First-principles data

Calculations on a thin film exposing the (110) face of intermetallic MnFe<sub>2</sub>PdNi<sub>2</sub> (≈7-Å-thick layer, indices in the ordered crystal's lattice basis) with HSEsol yield a net spin moment of 2.05 μB per atom.
Calculations on Ir2Rh3Ni2 (P-1) with HISS yield a theoretical bandgap energy of 0.00 eV.
With GGA-PBEsol, we obtain for an intermetallic Au<sub>8</sub>InSn<sub>2</sub>(100) slab (C2/m, monoclinic) (film thickness 22.1 Å) a density of states N(E) averaged over approximately E<sub>F</sub> ± 0.2 eV of 0.356 states/eV per atom.
Calculations on intermetallic WIrRh<sub>3</sub>Ni<sub>3</sub> (P-4m2, tetragonal) with PBEsol+DMFT yield a largest lasting magnetic moment of any d shell in the paramagnetic regime of 0.190 μ_B, a largest instantaneous d-shell magnetic moment of 1.262 μ_B and a mass enhancement m*/m of 1.313.
Calculations on a (10-10) film of AuPd2InSn2 (about 12 Å thick (on the ordered crystal's own axes), with Cu for the outermost Sn) with GGA-PBEsol yield an avg. NN distance r<sub>NN</sub> of 2.670 Å, a vertical height h between the lowest and highest atoms of 9.480 Å and a distance from a substituent to the closest unsubstituted atom of the slab of 2.591 Å.
With LDA, we obtain for the In<sub>Ge</sub> defect in titanium germanide Ti<sub>5</sub>Ge<sub>3</sub> (P-31m, trigonal) (site fraction 1/18) a density of states N(E) averaged over approximately E<sub>F</sub> ± 0.4 eV of 0.784 states/eV per atom.
With GGA-PBEsol, we obtain for the (11-20) surface of Zr2Ni4ZnAl (P-3m1) (10.1 Å film) a work function of 4.38 eV.
With r²SCAN, we obtain for the Mn<sub>Cd</sub> defect in cadmium silicon diphosphide chalcopyrite (site fraction 1/10) a substitutional energy of -0.33 eV.
With r²SCAN+D3(BJ)-ATM, we obtain for PtSTe (C2/m) a density of states N(E) averaged over approximately E<sub>F</sub> ± 0.4 eV of 0.260 states/eV per atom.
Calculations on BiCuCaBaO<sub>5</sub> (P4mm, tetragonal) with HSE (remark: doubtful) yield a density of states N(E) averaged over approximately E<sub>F</sub> ± 0.4 eV of 0.105 states/eV per atom and a spin polarisation in the vicinity of the Fermi level of -35.22 %.
With GGA-PBEsol, we obtain for Al<sub>2</sub>In<sub>2</sub>PSb<sub>3</sub> (Cm, monoclinic) (remark: without LO-TO splitting) an ω<sub>max</sub>(Γ) of 383 1/cm.
Calculations on Br substituting for O in RuO2 (P42/mnm) (1 in 16) with HISS yield a density of states N(E) averaged over approximately E<sub>F</sub> ± 0.4 eV of 0.120 states/eV per atom.
With HISS, we obtain for the neutral As<sub>i</sub> defect in ordered GaP<sub>0.375</sub>As<sub>0.625</sub> (P2, monoclinic) (calculated in a cell of 32 atoms) (remark: doubtful) a theoretical max. energy gap near E<sub>F</sub> of 0.713 eV.
Calculations on a neutral Au vacancy in CaAu (Cmcm) (24-atom cell) with LDA yield a density of states N(E) averaged over approximately E<sub>F</sub> ± 0.4 eV of 0.551 states/eV per atom.
With HSE, we obtain for the (100) surface plane of strontium cadmium arsenide Sr<sub>2</sub>CdAs<sub>2</sub> (Cmc2<sub>1</sub>, orthorhombic) (film thickness 8.8 Å) a VBM depth below vacuum of 3.98 eV.
Calculations on a 2D sheet of tantalum(IV) sulfide with GGA-PBEsol (remark: doubtful: the cell's symmetry or starting geometry may have kept it from a lower structure) yield a work function of 5.95 eV.